Simulation summary

Calculations on Be on Ga's site next to interstitial F in wurtzite GaN (space group P63mc) (charge -1, Cs symmetry, local vibrational mode: the 7th highest of 7, in a phonon gap) with r²SCAN yield a kinetic energy distribution (KED) fraction for the Be atom in the defect of 0.22, a mode kinetic energy fraction on N at 1.80 Å from the defect's Be of 0.17, a mode kinetic energy fraction on N at 1.81 Å from the defect's Be of 0.17, a mode kinetic energy fraction on N at 1.79 Å from the defect's Be of 0.14, a mode kinetic energy fraction on N at 2.07 Å from the defect's F of 0.09 and a fraction of the mode's kinetic energy on a Ga atom 2.51 Å from the defect's F atom of 0.04.